According to PBEsol, an isolated Co adatom on Cu(100) under 3% biaxial compressive strain (remark: not checked against measurements) has a hopping diffusion barrier in the easiest direction of 0.683 eV and a barrier for exchange with a surface atom of 1.140 eV.